Calculated properties

DD-r2SCAN run on alpha-quartz SiO2 (P3221), Al on Si's site next to As on Si's site, in its lowest form at each charge (remark: the pair may not be bound; not checked against measurements) finished: ε(0/-2) − Ev = 7.41 eV, d(ET − EV)/dp, 0/-2 level = 69 meV/GPa, pressure coefficient of the (0/-2) transition level relative to the conduction band, as depth below the CBM = 60 meV/GPa
ωB97M-V/SMD//B3LYP-D4 run on second intermediate in the aqueous cleavage of the Si-O bond of Si(CH3)F2-OSiH3 (a cluster model of a low-k organosilicate) by HF2⁻, 3 further explicit waters, etchant at 1 mol/L, associative path; at this point: adduct finished: WBI of the Si–O bond to the leaving group = 0.41, intrinsic atomic orbital partial charge on the central silicon atom = 1.93 e, charge of the departing O atom in the intrinsic atomic orbital basis = -0.91 e
r2SCAN+rVV10 run on H adsorbed on clean Co(0001), coverage 4.8 nm⁻², A = 0.63 nm² per surface cell (remark: this method missed its lab check on level shifts) finished: WF = 5.00 eV, work function change upon surface modification = -0.08 eV
DD-PBE0 on HSE06 geometries run on zincite (ZnO), point defect Rh_Zn, charge +1, spin 1, about C3v symmetry, nucleus: Zn with 4 O at 1.94 to 2.01 Å, 2.99 Å from the atom with the most spin, mean of 3 alike finished: ⁶⁷Zn electric quadrupole coupling e²qQ/h = 20.7 MHz, net unpaired spin inside the atomic Voronoi polyhedron = -0.001 electrons
rev-vdW-DF2 run on Zr(CH3CH(CH2)CH3)Cp2Cl adsorbed on Al-terminated D023-ZrAl3(110) finished: minimum bond length from adsorbed-species chlorine to surface aluminum = 2.52 Å, length of the longest Zr-C bond within the adsorbed species = 2.55 Å, r_max(C–C), adsorbate-internal bonds = 1.53 Å, Zr–Cl bond distance in the adsorbate = 2.52 Å
DFT (r2SCAN) run on B on C's site with added H near the interface of SiO2 on the polar faces of 4H-SiC, 3.8 Å into the 4H-SiC from interface 1, the Si face, (0001), of 4H-SiC against SiO2 (remark: one site in one model; the passivant doesn't stay bonded at the defect; not checked against measurements) finished: energy gained by moving H from an interstitial site 7.0 Å into 4H-SiC to the bound site, EF at the conduction-band edge of 4H-SiC = -0.41 eV
rev-vdW-DF2 with HSE06 band edges run on rhombohedral Bi2Se3, Ir on Bi's site, with the pure elements as reservoirs (remark: not checked against measurements) finished: E_form (EF at midgap) = 1.27 eV, most stable charge state with the Fermi level at midgap = 0.00 e
DFT (r2SCAN) run on Ga1 P1 (F-43m), Si on Ga's site at the P core of the perfect 60° dislocation, Burgers vector 1/2⟨110⟩, line along ⟨110⟩, glide plane (111), core structure: glide set, with a 5/7 ring and a single period, one defect per 15.4 Å of line finished: shortest interatomic distance from Si in the bulk crystal (charge state +1) = 2.29 Å, Löwdin partial charge of Si in the bulk for the +1 charge state = 0.47 e